Simulation summary

the reaction Ir(C2H4)2(acac)* + O* → Ir(CH3C(O)CC(CH3)O)(C2H4)2* + OH* on Ir(111) precovered with 7.4 O per nm², 1.61 nm² cell, acac: acetylacetonate / rev-vdW-DF2 (remark: this method missed its lab check on clean surfaces' barriers; the clean surface's cell may differ in width) / difference in gas-referenced transition-state energy between the covered and clean surfaces (covered − clean): 1.46 eV
reaction Rh(acac)(cod)* → Rh(CH3C(O)CHC(CH2)O)(cod)* + H* on Rh(211) precovered with 5.6 CH3 per nm², 1.78 nm² cell, acac: acetylacetonate, cod: 1,5-cyclooctadiene / RPBE//rev-vdW-DF2 (remark: the clean surface was searched harder than the layer; it binds differently on the clean surface) / difference in gas-referenced transition-state energy between the covered and clean surfaces (covered − clean): 3.79 eV
reaction Ru(dmpd)2* → Ru(dmpd)* + dmpd* on Ru(10-15) precovered with 5.9 NH per nm², 1.69 nm² cell, dmpd: 2,4-dimethylpentadienyl / r2SCAN+rVV10//rev-vdW-DF2 (remark: the same calculation in rev-vdW-DF2 missed its lab check on clean surfaces' barriers; the layer rearranges into a higher form than its reference, and a lower one may exist; the search may have missed a lower arrangement of the layer; DFT didn't follow the whole path; the clean surface's value is doubtful) / difference in gas-referenced transition-state energy between the covered and clean surfaces (covered − clean): 3.13 eV
elementary step AlH(CH$_{3}$)$_{2}$* → Al(CH$_{3}$)$_{2}$* + H* on Al$_{3}$Ta(110) (Al termination) with CH$_{3}$O pre-adsorbed at 8.6 per nm², supercell area of 1.4 nm² / optB88-vdW//rev-vdW-DF2 (remark: the same calculation in rev-vdW-DF2 missed its lab check on clean surfaces' barriers; the layer has a lower arrangement that the search missed; the surface itself rearranges; the layer rearranges into a higher form than its reference, and a lower one may exist; the barrier may be too low, as DFT didn't follow the whole path; it binds differently on the clean surface) / difference in gas-referenced transition-state energy between the covered and clean surfaces (covered − clean): 0.90 eV
H$_{2}$* → 2 H* on aluminum-terminated Al$_{3}$Ti(110) precovered with 17.1 aluminum atoms per square nanometre, supercell area of 1.4 nm² / rev-vdW-DF2 (remark: this method missed its lab check on clean surfaces' barriers; DFT didn't follow the whole path; the clean surface's value is doubtful; it binds differently on the clean surface) / difference in gas-referenced transition-state energy between the covered and clean surfaces (covered − clean): 0.55 eV
*(CH3)2NNH2 → *CH3N(CH2)NH2 + *H on NH*-precovered Mo(110), 10.7 NH* nm⁻², supercell area of 1.12 nm² / RPBE//rev-vdW-DF2 (remark: it binds differently on the clean surface) / difference in gas-referenced transition-state energy between the covered and clean surfaces (covered − clean): 1.78 eV
reaction Si2H6* + Cl* → SiH3SiH2* + HCl* on Si-terminated IrSi(011) (axes b < a < c) precovered with 8.9 Cl per nm², supercell area of 1.57 nm² / optB88-vdW//rev-vdW-DF2 (remark: the same calculation in rev-vdW-DF2 missed its lab check on clean surfaces' barriers; it binds differently on the clean surface) / difference in gas-referenced transition-state energy between the covered and clean surfaces (covered − clean): 1.17 eV
SiH$_{2}$Cl$_{2}$* → SiH$_{2}$Cl* + Cl* on F-precovered, Si-terminated Mo$_{3}$Si(110) (14.8 F/nm²), supercell area of 1.35 nm² / RPBE//rev-vdW-DF2 (remark: the layer has a lower arrangement that the search missed; the surface itself rearranges; counts from the reactant's rearranged layer; the top may be too high, as its layer is in a higher form than the reactant's; may include a further rebuilding of the surface; it binds differently on the clean surface) / difference in gas-referenced transition-state energy between the covered and clean surfaces (covered − clean): 3.99 eV
step TaCl* → Ta* + Cl* on the Si-terminated TaSi$_{2}$(10-12) surface with a Si precoverage of 15.7 nm⁻², supercell area of 1.53 nm² / r2SCAN+rVV10//rev-vdW-DF2 (remark: the same calculation in rev-vdW-DF2 missed its lab check on clean surfaces' barriers; the layer has a lower arrangement that the search missed; the surface itself rearranges; the layer rearranges into a higher form than its reference, and a lower one may exist; the layer is metastable; only an estimate, as no saddle converged) / difference in gas-referenced transition-state energy between the covered and clean surfaces (covered − clean): -1.31 eV
reaction SiH3CH3* → CH3* + SiH3* on Si-terminated CoSi2(111) precovered with 0.7 iPr-dad per nm², 1.49 nm² cell, iPr-dad: 1,4-diisopropyl-1,4-diazabutadiene / optB88-vdW//rev-vdW-DF2 (remark: the same calculation in rev-vdW-DF2 missed its lab check on clean surfaces' barriers; the clean surface's cell may differ in width) / difference in gas-referenced transition-state energy between the covered and clean surfaces (covered − clean): 0.10 eV
Ni(CH$_{2}$CHCH$_{2}$)$_{2}$* + H* → Ni(CH$_{2}$CHCH$_{2}$)* + CH$_{3}$CHCH$_{2}$* over the Al/Ni-terminated (110) face of NiAl at an initial H coverage of 10.7 nm⁻², supercell area of 0.94 nm² / r2SCAN+rVV10//rev-vdW-DF2 (remark: the same calculation in rev-vdW-DF2 missed its lab check on clean surfaces' barriers; the layer rearranges into a higher form than its reference, and a lower one may exist; the clean surface was searched harder than the layer) / difference in gas-referenced transition-state energy between the covered and clean surfaces (covered − clean): 1.07 eV
elementary step SiH$_{2}$Cl$_{2}$* → SiH$_{2}$Cl* + Cl* on NbSi$_{2}$(10-12) (Si termination) with CH$_{3}$O pre-adsorbed at 7.8 per nm², supercell area of 1.53 nm² / RPBE//rev-vdW-DF2 (remark: the surface itself rearranges; the layer rearranges into a higher form than its reference, and a lower one may exist; only an estimate, as no saddle converged; it binds differently on the clean surface; further bonds break past the saddle) / difference in gas-referenced transition-state energy between the covered and clean surfaces (covered − clean): 2.76 eV
SiH$_{3}$CH$_{3}$* → CH$_{3}$* + SiH$_{3}$* step on Si-terminated C54 TiSi$_{2}$(111) at an I pre-coverage of 5.9 nm⁻², supercell area of 1.36 nm² / rev-vdW-DF2 (remark: this method missed its lab check on clean surfaces' barriers; the layer has a lower arrangement that the search missed; DFT didn't follow the whole path; it binds differently on the clean surface) / difference in gas-referenced transition-state energy between the covered and clean surfaces (covered − clean): 0.87 eV
elementary step SiH$_{2}$I$_{2}$* → SiH$_{2}$I* + I* on NiSi$_{2}$(111) (Si termination) with CH$_{2}$CHCH$_{2}$ pre-adsorbed at 5.2 per nm², supercell area of 1.15 nm² / optB88-vdW//rev-vdW-DF2 (remark: the same calculation in rev-vdW-DF2 missed its lab check on clean surfaces' barriers; the layer has a lower arrangement that the search missed; the barrier may be too high, as the path starts above the reactants' lowest state; the surface itself rearranges; the layer rearranges into a higher form than its reference, and a lower one may exist; the search may have missed a lower arrangement of the layer; only an estimate, as no saddle converged; it binds differently on the clean surface) / difference in gas-referenced transition-state energy between the covered and clean surfaces (covered − clean): 1.46 eV
reaction NiCp(NO)* → Ni(Cp)* + NO* on Ni/Si-terminated NiSi(111) precovered with 7.8 Ni per nm², supercell area of 1.16 nm² / rev-vdW-DF2 (remark: this method missed its lab check on clean surfaces' barriers; it binds differently on the clean surface) / difference in gas-referenced transition-state energy between the covered and clean surfaces (covered − clean): -0.32 eV
the reaction SiH4* + Cl* → SiH3* + HCl* on Ru/Si-terminated CsCl-type RuSi(110) precovered with 7.2 Cl per nm², 0.97 nm² cell / RPBE//rev-vdW-DF2 (remark: the surface itself rearranges; the layer rearranges into a higher form than its reference, and a lower one may exist; it binds differently on the clean surface; the clean surface's value is doubtful) / difference in gas-referenced transition-state energy between the covered and clean surfaces (covered − clean): 1.75 eV
reaction Pt(CH3)3(Cp)* → Pt(cyclo[CCHCHCHCH])(CH3)3* + H* on Si-terminated PtSi(011) (axes b < a < c) precovered with 5.7 Cl per nm², supercell area of 1.58 nm² / rev-vdW-DF2 (remark: this method missed its lab check on clean surfaces' barriers; the surface itself rearranges; the layer rearranges into a higher form than its reference, and a lower one may exist; it binds differently on the clean surface) / difference in gas-referenced transition-state energy between the covered and clean surfaces (covered − clean): 1.08 eV